DFT results

Bi₂Po [P3̄m1]
functional: r2SCAN
−ε′/ε″ (250 nm): 1.21
R at 250 nm: 57 %
T_vis (daylight, 10 nm thick film): 9 %
absolute reflectance anisotropy between polarizations at 250 nm: 9 points